trigonal Ru3Ag2Mn7 [P3m1, trigonal] by DFT-PBEsol -> calculated electronic band gap 0.0 eV
orthorhombic Ti5Ir6Cu [Immm, orthorhombic] by r²SCAN+rVV10 -> calculated electronic band gap 0.0 eV
Ca2SnZnO4 [P2/m], at 16 GPa by DFT-r2SCAN -> calculated electronic band gap 0.9 eV
orthorhombic scandium(III) sulfide (Sc2S3) [Fddd, orthorhombic], (001) in-plane biaxial strain of +1.2% by DFT-PBEsol -> calculated electronic band gap 0.8 eV [measured: unstrained Sc2S3 (Fddd): band gap 2.78 eV]